Simulation summary

- orthorhombic ordered Mg0.5Cd0.5O in Pmmn, V_O^{0} defect (next to 2 Cd and 4 Mg), 32-atom cell, from the pure elements: HSE06 hybrid DFT defect formation energy 4.4 eV
- orthorhombic Nb5B2As in Fmmm, V_B^{0} defect, 32-atom cell, from the pure elements: GGA-PBEsol defect formation energy 3.4 eV
- tetragonal YSc2Pt9 in P4/mmm, V_Sc^{0} defect, 24-atom cell, from the pure elements: MACE-MPA-0 (machine-learned potential) defect formation energy 5.1 eV
- Ga2Al4AsSb5 in Pmm2, neutral Al vacancy (site 2 of 3), 24-atom cell, from the pure elements: PBEsol+D3(BJ) (remark: doubtful: it includes the strain energy of another functional's geometry) defect formation energy 2.4 eV
- rhombohedral RuNbO4 in R-3m, Nb_Ru^{0} defect, 24-atom cell, from the pure elements: PET-MAD-S 1.6 (machine-learned potential) defect formation energy -4.6 eV
- Sr5Sn3 in Fmmm, neutral H interstitial, 32-atom cell, Sn-rich: r2SCAN+D3(BJ) defect formation energy -0.9 eV
- orthorhombic ordered Mg0.375Cd0.375Zn0.25O in Amm2, Mg_Cd^{0} defect (site 1 of 2), 32-atom cell, from the pure elements: GGA-PBEsol defect formation energy -3.5 eV
- hexagonal Cu3Al in P6_3/mmc, H_i^{0} defect, 24-atom cell, Al-rich: vdW-DF3-opt2 (remark: doubtful: it includes the strain energy of another functional's geometry) defect formation energy 0.6 eV
- tetragonal AgGa2Se4 in P-42m, O_i^{0} defect, 28-atom cell, from the pure elements: GGA-PBEsol defect formation energy -0.8 eV
- monoclinic K3TaNb2O9 in Pm, V_O^{0} defect (site 7 of 9), 30-atom cell, from the pure elements: HSE06 hybrid DFT (remark: doubtful: it includes the strain energy of another functional's geometry) defect formation energy 5.7 eV
- orthorhombic ordered W0.5Mo0.5Rh in Pmm2, V_Mo^{0} defect, 32-atom cell, from the pure elements: TM (remark: doubtful: it includes the strain energy of another functional's geometry) defect formation energy 3.2 eV
- Nb3SnS6 in P6322, neutral S-on-Sn antisite, 40-atom cell, from the pure elements: mBEEF (remark: doubtful: it includes the strain energy of another functional's geometry) defect formation energy 2.3 eV